Calculated properties

Crystal, Case, Theory, Remark, Result
Si dangling bond with two Si and one O back bonds near the Si(001)/Al₂O₃ interface, "0.6 Å into the Si from interface 2, the lower (001) face of Si against Al2O3, total charge 0, reaction: Si-H + HF → Si-F + H2", HISS, one path at one site in one model; r2SCAN's zero-point terms may not suit the hybrids; not checked against measurements, transition-state energy ETS referenced to the isolated neutral passivated dangling bond and HF(g) 0.68 eV
Si₀.₇₅Ge₀.₂₅(110)/SiO₂ interface with Si₀.₇₅Ge₀.₂₅ pseudomorphically strained to Si, "Si dangling bond (backed by three Si, a centre of the Pb family) near the interface, 0.7 Å into the Si0.75Ge0.25 from interface 2, total charge 0, reaction: Si-H + HF → Si-F + H2", HISS, one path at one site in one model; an end point may not be fully relaxed; not checked against measurements, transition-state energy ETS referenced to the isolated neutral passivated dangling bond and HF(g) 2.14 eV; E(separated products) − E(separated reactants) -0.62 eV